We ran PBEsol on orthorhombic YPt$_{2}$AgO$_{4}$ in Immm (lattice parameters set to AgPt$_{2}$BiO$_{4}$ values) and found that its density of states within about 0.2 eV of the Fermi energy is 0.804 states/eV per atom.
When pretulite (scandium phosphate) is calculated with r2SCAN (remark: doubtful), the orientationally averaged effective hole mass (harmonic average) is 2.427 mₑ.
When tetragonal Ru$_{5}$Nb$_{4}$Ti in P4/mmm is calculated with r2SCAN, the atomic volume is 15.5 Å³ per atom.
We ran PET-OMat-S (machine-learned potential) on rhombohedral Al$_{2}$CuCo in R3m and found that its lowest optical-branch frequency at the BZ center (negative for an imaginary mode) is 101.4 cm⁻¹.
Experiment gives unstrained BaO (Fm-3m) a static permittivity of 34 (298 K). We ran r2SCAN on NiAs-type barium oxide in P6$_{3}$/mmc (+1% (0001) biaxial strain) and found that its ε(0) is 25.0.
When tetragonal Zn$_{4}$Mn$_{3}$Fe in P4/mmm (+3% (001) biaxial strain, out-of-plane dimension fixed) is calculated with PBE, the density of states within about 0.2 eV of the Fermi energy is 0.663 states/eV per atom, the spin polarisation of the electronic states near the Fermi level is -45.01 % and the highest spin moment of any atom is 3.019 μB.
We ran MS2 on rhombohedral GeSi$_{5}$C$_{5}$Sn in R3 and found that its orientationally averaged effective hole mass (harmonic average) is 0.607 mₑ.
When rhombohedral NiPdSi$_{4}$ in R-3m is calculated with PBE, the density of states within about 0.2 eV of the Fermi energy is 0.344 states/eV per atom.
When trigonal AlBAs$_{2}$ in P3m1 is calculated with PET-OMat-S+D3(BJ) (machine-learned potential), the atomic volume is 18.1 Å³ per atom.
We ran PBE+D3 on monoclinic Li$_{2}$N$_{2}$S$_{3}$O$_{3}$ in C2 and found that its calculated bandgap energy is 0.36 eV.
When rhombohedral HfCaO$_{2}$ in R3m is calculated with PBEsol, the atomic volume is 17.0 Å³ per atom.
When La2TiMnO6 in P4/mmm is calculated with PBEsol, the density of states within about 0.2 eV of the Fermi energy is 0.301 states/eV per atom, the spin polarisation of the electronic states near the Fermi level is -22.07 % and the highest spin moment of any atom is 3.360 μB.
We ran PBE on tetragonal CrMnO$_{2}$ in I4$_{1}$/amd and found that its density of states within about 0.2 eV of the Fermi energy is 0.270 states/eV per atom, its spin polarisation of the electronic states near the Fermi level is -28.65 % and its highest spin moment of any atom is 4.071 μB.
We ran GFN1-xTB (tight binding) on monoclinic Ni$_{2}$PtCoSi$_{4}$ in Pm (uniaxially strained by +1.6% along [100]) (remark: doubtful: it relaxed to a cell whose proportions differ from the given one's by over 8%) and found that its energy difference ΔE with respect to the unstrained lattice is 1.087 meV per atom and its uniaxial stress σ (positive in tension) is 1.814 GPa.
When monoclinic Mn$_{2}$PI in Cm is calculated with PBE+U, the highest spin moment of any atom is 4.187 μB.
We ran PBEsol on orthorhombic ordered Mg$_{0.4}$Cd$_{0.6}$O in Imm2 and found that its atomic volume is 14.3 Å³ per atom.